Simulation summary

N12 gives As substituting for S in Hg5S2Te3 (I-4m2) (1 in 10) (remark: doubtful: it includes the strain energy of another functional's geometry) a ΔE_sub of 0.84 eV.
r2SCAN meta-GGA predicts that a neutral vacancy on the Sc sublattice (site 2 of 4) in Sc5Al3N8 (P2/m, no. 10) (32-atom cell) (remark: doubtful: the moment doesn't fit the electron count, so bands are partly filled on this k-mesh) has a total magnetic moment per cell of 0.549 μ_B and a highest spin moment of any atom of 0.144 μ_B.
DFT (PBEsol) gives a neutral Hf-on-Ti antisite in Hf2Ti3Rh (R-3m) (24-atom cell, from the pure elements) an E_f of 0.34 eV.
DFT (PBEsol) predicts that a (11-20) slab of Ga3AlPAs3 (P3m1, no. 156) (5.9 Å film) has a VBM depth below vacuum of 5.43 eV.
DFT (PBEsol) gives a (100)-oriented film of IrNi3B2 (about 11 Å thick ({111} on the underlying cubic axes)) an electronic DOS in a window of about ±0.2 eV centered on the Fermi energy of 0.532 states/eV per atom.
HSE06 hybrid DFT predicts that Sc6InN7 (I4/mmm, no. 139) has an E_form of -1.75 eV per atom.
r2SCAN meta-GGA predicts that a (100) slab of LaPdGa2Si (Imm2, no. 44) (4.2 Å film) has an E_vac − EF of 3.89 eV.
N12-SX gives the (110) surface of CdZnS2 (Pmn21) (13.7 Å film) a computed band-gap energy of 2.88 eV.